r2SCAN on r2SCAN+rVV10 geometries run on amorphous SiO2 with 4.1 OH groups/nm², C atom (in C12H34N4Zr; bonded to 3 H and C; 1.3 Å above the adsorbate-free surface's top heavy atom; one of 3 alike) of reacted Zr(NEtMe)4 (turned into C12H34N4Zr (with H2 from the slab, on O)), adsorbate coverage of 0.69 per nm² (remark: one small patch, and a learned potential made the glass; the surface is metastable, as it has a lower form; other products may be lower) finished: ground-state q_Bader(C) = 0.02 e, Bader charge of C with the core hole (hole charge included) = -1.10 e, adsorbate Bader electron gain in the core-hole state (overstates charge transfer) = 0.05, range (max − min) of C 1s shifts over like atoms in the initial-state approximation = 0.22 eV
r2SCAN on r2SCAN+rVV10 geometries run on Ru(0001)-(2×2) with 0.25 ML of O in hcp sites, C atom (in C9H15Pt; bonded to H, 2 C and Pt; one of 4 alike) of the adsorbed product of the step Pt(MeCp)Me3 → C9H15Pt* + H* (Pt(MeCp)Me3 dissociates at a C-H bond of the ring's methyl), adsorbate coverage of 0.99 per nm² (remark: the product may have lower forms) finished: ground-state q_Bader(C) = -0.09 e, Bader charge of C with the core hole (hole charge included) = -1.24 e, adsorbate Bader electron gain in the core-hole state (overstates charge transfer) = 0.58, range (max − min) of C 1s shifts over like atoms in the initial-state approximation = 0.29 eV